First-principles data

At the DFT code (r2SCAN) level, ZnO, doped with 10^17 cm⁻³ Li, grown at 1300 °C with anion share 0.95 and 10^0 bar of hydrogen, annealed at 950 °C (remark: hydrogen from H2 or its compound with the anion, whichever gives it the lower chemical potential) shows a Fermi level at 300 K of 0.205 eV, a log10 of the solubility per cm³ of 21.27 and a supersaturation of -1.94 eV. According to HSE06+D3, PbI2 (P-3m1) has a calculated least direct gap of 2.80 eV, a density of 6.35 g/cm³ and an energy above competing phases of -673 meV/atom. Measurements on PbI2 (P-3m1) find a band gap of 2.4 eV (approximate) and a density of 6.2 g/cm³ (hexagonal, layered). At the r2SCAN, with faces that a learned potential relaxed and DFT didn't level, YEu2O4Br (R-3m) shows a formation energy of a 5 nm particle, from slabs that a learned potential relaxed and DFT didn't of -3.015 eV per atom. At the r2SCAN level, Mg3Li (Fm-3m) shows a calculated band gap of 0.00 eV. At the r2SCAN level, face-centered cubic Pa(111) shows a surface energy of 1.67 J/m². According to r2SCAN+rVV10, InCl3 (C2/m) has a density of 3.49 g/cm³, an energy above competing phases of -353 meV/atom and a cohesive energy of 3.11 eV/atom. Experimentally, it has a density of 3.46 g/cm³ (298 K) and a cohesive energy of 2.92 eV per atom (heats of formation). At the HSE06 defect energies with mass action level, WS2 with 5% MoS2, doped with 10^20.6 cm⁻³ Ta, grown at 1100 °C with anion share 0.7 and 10^−4 bar of hydrogen, annealed at 675 °C (remark: hydrogen from H2 or its compound with the anion, whichever gives it the lower chemical potential) shows a log10 of the holes per cm³ of 20.60 and a supersaturation of -0.112 eV. At the r2SCAN+rVV10 level, BiAs (R3m) shows a calculated band gap of 0.00 eV. At the DFT code (LDA) level, Ir on BO2-terminated BaZrO3 under −1% strain with Ti in the oxide surface region shows an electron barrier of 0.947 eV and a work of separation of 3.93 J/m². According to band alignment in G0W0 (on r2SCAN's bands), the (102) surface of ZnInAlSe4 (I-4) has an ionisation energy by G0W0 of 7.48 eV and an electron affinity by G0W0 of 4.56 eV. According to HSE06, ScAlCO (P63mc) has a formation energy of -1.85 eV per atom. At the HSE06 level, VBiO4 (Pbcn) shows a calculated band gap of 3.66 eV. At the RPBE level, CuNi4Y(0001) (P6/mmm) shows an adsorption energy of N by RPBE of -0.45 eV. At the VASP (r2SCAN) with the Fermi model level, 30 nm P-doped Ge (2×10¹⁹ cm⁻³) on Ga-doped Ge (1×10¹⁷ cm⁻³), annealed at 550 °C for 20 s shows an active dopant at the surface of 1.58 10¹⁹ cm⁻³. According to r2SCAN, a neutral vacancy on the O sublattice in Fe2SrBaO6 (P4/mmm) has a change of the net moment by a vacancy of 1.62 μB. According to r2SCAN+rVV10, the (211) surface of B2 TiRu (Pm-3m) has a work function of 3.75 eV.